DFT results

According to HSE06-D3(BJ)//r2SCAN+rVV10 with a ωB97M-V cluster correction, the reaction SiHCl* → Si* + HCl(g) (elimination from an adsorbed fragment; the group's Cl leaves with one of its own H atoms) bridging neighbouring atoms of two dimers in one row (Ge and Ge) on otherwise H-covered Si(001)-2×1, with its top layer of Ge (2.36 nm² cell) (remark: not checked against measurements) has a reaction energy to the separated products of 2.11 eV, a surface reaction energy excluding product desorption of 1.96 eV and an E_des of the gaseous product of 0.15 eV. At the ωB97M-V//r2SCAN+rVV10 level, the reaction O-H* + Hf(NMe2)4 → O-Hf(NMe2)3* + HNMe2 (Hf(NMe2)4 = tetrakis(dimethylamido)hafnium) at a full inhibitor layer of butanoic acid (bound by nPrCOOH + OH* → C4H7O2* + H2O; 3.4 per nm²) on non-crystalline SiO2 with 4.1 surface OH groups per square nanometer (in-plane cell area 1.45 nm²) (remark: not checked against measurements; one patch of a glass that a learned potential made; the slab has a lower form) shows a ΔE, separated reactants → adsorbed products of -1.11 eV and an energy of the separated products relative to the separated reactants of -0.84 eV. According to rev-vdW-DF2//r2SCAN+rVV10, the etch step *RuO + *Cl → RuOCl(g) (the Ru is an adatom, and takes Cl from the terrace) on Ru(0001) with 6.0 Cl per nm² on its terrace (1.01 nm² cell) (remark: not checked against measurements; other bonds change too; the product is barely a minimum) has a reaction energy excluding product desorption of -0.02 eV. According to optB88-vdW//rev-vdW-DF2, the reaction cyclo[CH2CH2CH2CH2CH]* → cyclo[CH2CH2CH2CHCH]* + H* on Si/Ti-terminated Ti5Si3(0001) (remark: not checked against measurements; the program warned about an electronic state) has a surface reaction energy ΔE, each adsorbate in its own cell of -0.69 eV. At the rev-vdW-DF2 on r2SCAN+rVV10 geometries level, the reaction Zr-O + H2 → Zr-H + H-O of one molecule with one Zr-O bond in ZrO2 glass (for one 2.01 Å Zr–O bond chosen for its low-energy transition state, attacked Zr coordinated by 7 O, leaving O by 2 Zr, Zr–O–Zr angle 150°) (remark: the same calculation in r2SCAN+rVV10 missed its lab check on reaction energies; a learned potential made the glass; other bonds change too; the search is unsure in glasses with a metal; the attacked bond doesn't fully break) shows a Δ_rE relative to the infinitely separated molecule and glass, negative if exoergic of 0.53 eV. According to rev-vdW-DF2, the elementary step cyclo[CH2CH2CH2CHCHCH]* → 1,3-CHD* + H* over Co(0001) (chd: 1,3-cyclohexadiene) (remark: not checked against measurements) has a surface reaction energy ΔE, each adsorbate in its own cell of -0.15 eV. At the rev-vdW-DF2 level, H atom transfer from adsorbed SiH2Br to the Si-terminated Mo3Si(110) surface, leaving SiHBr* (remark: not checked against measurements) shows a surface reaction energy ΔE, each adsorbate in its own cell of 0.12 eV. At the HSE06-D3(BJ)//r2SCAN+rVV10 level, the reaction GeH4(g) + H* → GeH3* + H2(g) (exchange with a surface group; the molecule's Ge atom gives one of its own H atoms to the leaving group, and takes the surface's) at a surface Si atom on H-covered Si0.75Ge0.25(001)-2×1, strained to the lattice of Si (−1.0%) (2.36 nm² cell) (remark: not checked against measurements; one random arrangement of the alloy; other bonds change too) shows an overall reaction energy, from separated reactants to separated products of -0.41 eV, a ΔE_rxn from the separated reactants to the adsorbed products, prior to desorption of -0.47 eV and an E_des of the gaseous product of 0.06 eV. According to r2SCAN+rVV10, the ligand transfer F* + Sn(acac)2 → acac* + SnF(acac), which hands acac to a top In atom (originally bonded to 3 O and 3 F) on bixbyite-structure In2O3(111) fluorinated to 3.4 F per nm² (1.78 nm² slab cell) (remark: not checked against measurements; the product has a lower form) has a net reaction energy including product desorption, relative to the separated reactants of -0.06 eV and a desorption energy (E_des) of the gas-phase product of 2.00 eV. At the ωB97M-V//r2SCAN+rVV10 level, the reaction MeSH → SMe* + H* (by S-H scission, opening one of the surface's Si-N bonds; MeSH = methanethiol) on a-Si3N4 with 4.3 NH2/nm² and 4.3 NH/nm² (in-plane cell area 1.16 nm²) (remark: not checked against measurements; its edge-sharing tetrahedra may be unusually reactive; one patch of a glass that a learned potential made; the slab has a lower form) shows a ΔE, separated reactants → adsorbed products of -0.45 eV. According to rev-vdW-DF2, SiCl2F2* → SiClF2* + Cl* on the Si-terminated C54-TiSi2(111) surface (remark: not checked against measurements) has a surface reaction energy ΔE, each adsorbate in its own cell of -0.55 eV. At the optB88-vdW//rev-vdW-DF2 level, the elementary step CH3NC(CH3)NCH2* → CH3NC(CH3)NCH* + H* at the Al/Co-terminated (110) surface of CoAl (remark: not checked against measurements) shows a surface reaction energy ΔE, each adsorbate in its own cell of -0.35 eV. At the rev-vdW-DF2 level, the reaction RuCl2(CO)3* + Si* → RuCl(CO)3* + SiCl* on Ru/Si-terminated CsCl-type RuSi(110) (remark: this method puts whole depositions too far uphill) shows a surface reaction energy ΔE, each adsorbate in its own cell of -0.87 eV. At the rev-vdW-DF2 level, the reaction TiHNCl* → TiHN* + Cl* on N/Ti-terminated TiN(100) (remark: this method puts whole depositions too far uphill) shows a surface reaction energy ΔE, each adsorbate in its own cell of 1.27 eV. According to rev-vdW-DF2, MoI4* + H* → MoI3* + HI* on Si-terminated tetragonal MoSi2(112) (remark: this method puts whole depositions too far uphill) has a surface reaction energy ΔE, each adsorbate in its own cell of -0.13 eV. According to optB88-vdW//rev-vdW-DF2, C2H4* → CH2CH* + H* on Cu(111) (remark: not checked against measurements) has a surface reaction energy ΔE, each adsorbate in its own cell of 0.75 eV. At the optB88-vdW//rev-vdW-DF2 level, Br atom transfer from adsorbed SiBr2I to the Si-terminated NbSi2(10-12) surface, leaving SiBrI* (remark: not checked against measurements) shows a surface reaction energy ΔE, each adsorbate in its own cell of -0.35 eV. At the HSE06-D3(BJ)//r2SCAN+rVV10 level, the reaction O-H* + MoO2Cl2 → O-MoO2Cl* + HCl at a full inhibitor layer of (dimethylamino)trimethylsilane (bound by SiMe3(NMe2) + H* → SiC3H9* + C2H7N; 2.7 per nm²) on amorphous MoO3 with an OH density of 4.1 nm⁻², as a model of native Mo oxide (in-plane cell area 1.46 nm²) (remark: not checked against measurements; a surface atom is drawn up, over an unknown barrier; one patch of a glass that a learned potential made) shows an energy of the separated products relative to the separated reactants of 0.07 eV. At the optB88-vdW//rev-vdW-DF2 level, dissociation of adsorbed CH2CHCH into CHCHCH* and H* on Al-terminated θ-CuAl2(001) (remark: not checked against measurements) shows a surface reaction energy ΔE, each adsorbate in its own cell of 0.14 eV. At the r2SCAN on r2SCAN+rVV10 geometries level, the reaction Si-O + HBr → Si-Br + H-O of one molecule with one Si-O bond in amorphous phosphosilicate with a 1:8 phosphorus-to-silicon atom ratio (represented by Si32P4O74) (for one 1.63 Å Si–O bond chosen for its low-energy transition state, attacked Si coordinated by 4 O, leaving O by 2 Si, Si–O–Si angle 127°) (remark: the same calculation in r2SCAN+rVV10 missed its lab check on reaction energies; the glass is a bond-switching model) shows a Δ_rE relative to the infinitely separated molecule and glass, negative if exoergic of 0.58 eV. At the optB88-vdW//rev-vdW-DF2 level, the elementary step Si2Cl6* → 2SiCl3* on silicon-terminated PtSi(011) (indexed with b < a < c) (remark: not checked against measurements) shows a surface reaction energy ΔE, each adsorbate in its own cell of -1.68 eV. At the optB88-vdW//rev-vdW-DF2 level, the cyclo[CH(SiCl2)CHCHCHCH](a) → Cp(a) + SiCl2(a) step on a CoSi(100) slab with mixed Co–Si termination (remark: not checked against measurements) shows a surface reaction energy ΔE, each adsorbate in its own cell of 0.36 eV. At the RPBE//rev-vdW-DF2 level, the reaction AlH2(N(CH3)2)* → AlH2* + N(CH3)2* on W(110) (remark: this method puts whole depositions too far uphill) shows a surface reaction energy ΔE, each adsorbate in its own cell of -0.03 eV. At the PBE0-D3(BJ) on r2SCAN+rVV10 geometries level, the reaction Si-CH3 + HCl → Si-Cl + CH4 of one molecule with one Si-CH3 bond in OSG (SiCOH) with one methyl group per Si atom (modeled as Si22C22O33H66) (for one 1.84 Å Si–C bond selected for low transition-state energy, attacked Si coordinated by 3 O and 1 C, leaving C by 3 H and 1 Si, at 111°, 111° and 112° to the breaking bond) (remark: the same calculation in r2SCAN+rVV10 missed its lab check on reaction energies; the glass is a bond-switching model) shows a final-state energy relative to the free reactant molecule and pristine glass (by-product in the gas phase, negative if exoergic) of -0.97 eV. At the rev-vdW-DF2 level, the hydrogenation of hfac* by CH3CH2OH* to hfacH* and CH3CH2O* on Ir(111) (Hhfac: hexafluoroacetylacetone (enol), hfac: hexafluoroacetylacetonate) (remark: not checked against measurements) shows a surface reaction energy ΔE, each adsorbate in its own cell of 0.07 eV. According to optB88-vdW//rev-vdW-DF2, the reaction SiI2N(C(CH3)(NCH3))(CH3)* → SiIN(C(CH3)(NCH3))(CH3)* + I* on Ni/Si-terminated NiSi(111) (remark: not checked against measurements) has a surface reaction energy ΔE, each adsorbate in its own cell of -0.30 eV. According to r2SCAN+rVV10//rev-vdW-DF2, Cl atom transfer from adsorbed AlClF2 to the Al-terminated RuAl(100) surface, leaving AlF2* (remark: this method puts whole depositions too far uphill) has a surface reaction energy ΔE, each adsorbate in its own cell of 1.00 eV. At the RPBE//r2SCAN+rVV10 level, the reaction NH3(g) → NH2* + H* (dissociative adsorption; NH2 goes to the Ga atom and H to the N atom) at two bonded surface atoms (bare Ga and bare N) on clean Al0.5Ga0.5N(10-10) (1.27 nm² cell) (remark: not checked against measurements; one random arrangement of the alloy) shows an energy of the product relative to the separated reactants of -1.49 eV. At the rev-vdW-DF2//r2SCAN+rVV10 level, the reaction C6H6O3P* + H* → C6H6 + HO3P* at a full inhibitor layer of phenylphosphonic acid (bound by PhPO3H2 + OH* → PC6H6O3* + H2O; 3.6 per nm²) on non-crystalline Al2O3 with 7.2 surface OH groups per square nanometer (in-plane cell area 1.11 nm²) (remark: r2SCAN+rVV10 missed its lab check on layers' densities and losses; one patch of a glass that a learned potential made; the slab has a lower form) shows a ΔE_rxn (adsorbed products) of -0.28 eV, a reaction energy to the separated products of 0.19 eV and a product desorption energy of 0.48 eV. According to optB88-vdW//rev-vdW-DF2, the reaction SiF* → F* + Si* on Si-terminated MnP-type RhSi(011) (axes b < a < c) (remark: not checked against measurements) has a surface reaction energy ΔE, each adsorbate in its own cell of -0.36 eV. At the rev-vdW-DF2 level, the splitting of Ta(CO)3* into Ta(CO)2* and CO* on the Al3Ta(110) surface with aluminum as the outermost layer (remark: this method puts whole depositions too far uphill) shows a surface reaction energy ΔE, each adsorbate in its own cell of 0.88 eV. At the rev-vdW-DF2 level, the cleavage of adsorbed SiH3OCH(CH2N(CH3)2)(CH3) into surface-bound 1-dimethylamino-2-propoxide and SiH3 on the silicon-terminated (111) face of NiSi2 (dmap: 1-dimethylamino-2-propoxide) (remark: not checked against measurements) shows a surface reaction energy ΔE, each adsorbate in its own cell of -0.95 eV.